revPBE predicts that Mg₃Hg in Pm3̄m has a density of states N(E) averaged over approximately EF ± 0.2 eV of 0.387 states/eV per atom and a ⟨vF⟩ of 10.53 10⁵ m/s.
DFT (PBEsol) predicts that PbSb in Fm3̄m (cell parameters taken from PbBi) (remark: doubtful: the k-mesh, or the interpolation on it, may be too coarse) has a density of states N(E) averaged over approximately EF ± 0.2 eV of 0.841 states/eV per atom and a ⟨vF⟩ of 10.58 10⁵ m/s.
rev-vdW-DF2 predicts that TaNb₄N₅ in Cm ((001) plane strained biaxially by -3%) has a density of states N(E) averaged over approximately EF ± 0.2 eV of 0.107 states/eV per atom.
DFT (PBEsol) predicts that GeInSbSe₄ in I4̄m2 has a density of states N(E) averaged over approximately EF ± 0.2 eV of 0.227 states/eV per atom.
AM05 predicts that YPbPS in P4/mmm (+2.4% (001) biaxial strain, out-of-plane dimension fixed) has a density of states N(E) averaged over approximately EF ± 0.2 eV of 0.072 states/eV per atom.
DFT (r2SCAN) gives Ni₃Sn₂Sb₂ in Cm a density of states N(E) averaged over approximately EF ± 0.2 eV of 0.388 states/eV per atom.
TPSS predicts that SiC in Pmm2 has a density of states N(E) averaged over approximately EF ± 0.2 eV of 0.144 states/eV per atom.
DFT (PBEsol) gives TaRuCo₂ in P4/mmm ([001]–[110] shear strain: +4.5%) a density of states N(E) averaged over approximately EF ± 0.2 eV of 1.083 states/eV per atom and a ⟨vF⟩ of 3.096 10⁵ m/s.
DFT-LDA gives ZrTe2 in P-3m1 (-2% biaxial strain in the (0001) plane) a density of states N(E) averaged over approximately EF ± 0.2 eV of 0.349 states/eV per atom, a ⟨vF⟩ of 5.857 10⁵ m/s, a total energy per atom referenced to zero strain of 7.120 meV/atom and a ⟨σ∥⟩ (tension positive) of -2.046 GPa.
DFT (PBE) gives NbIr₃ in Pm3̄m a density of states N(E) averaged over approximately EF ± 0.2 eV of 0.400 states/eV per atom, a ⟨vF⟩ of 5.933 10⁵ m/s, a Hill shear modulus of 209.0 GPa, a Young's modulus (Voigt–Reuss–Hill average) of 515.2 GPa, an elastic stiffness constant C11 of 532.9 GPa and an elastic stiffness constant C12 of 215.3 GPa.
DFT (PBEsol) gives Co₂ZrSi₂ in I4/mmm a density of states N(E) averaged over approximately EF ± 0.2 eV of 0.527 states/eV per atom.
DFT (PBE) gives Ag₂Bi in P6/mmm a density of states N(E) averaged over approximately EF ± 0.2 eV of 0.412 states/eV per atom and a ⟨vF⟩ of 8.488 10⁵ m/s.
DFT-LDA predicts that CoPt3Si4 in Pm has a density of states N(E) averaged over approximately EF ± 0.2 eV of 0.276 states/eV per atom.
In the lab, CrTe (P63/mmc) shows an ordered moment of 2.45 μB (NiAs type, for Cr). DFT-LDA predicts that NiAs-type CrTe in P63/mmc has a density of states N(E) averaged over approximately EF ± 0.2 eV of 0.651 states/eV per atom, a near-EF spin polarization of 38.01 % and a maximum spin magnetic moment on a single atom of 3.277 Bohr magnetons.
As measured, Pd (Fm-3m) at ambient pressure has a plasma energy of 5.5 eV. LAK gives face-centered cubic Pd (20 GPa) a density of states N(E) averaged over approximately EF ± 0.2 eV of 1.958 states/eV per atom, a ⟨vF⟩ of 2.947 10⁵ m/s, a free-carrier plasma energy averaged over all directions of 7.361 eV and a direction-averaged ρλ of 4.619 10⁻¹⁶ Ω m².
rev-vdW-DF2 predicts that MnFeB8 in P2/m (remark: doubtful) has a density of states N(E) averaged over approximately EF ± 0.2 eV of 0.196 states/eV per atom and a near-EF spin polarization of -12.96 %.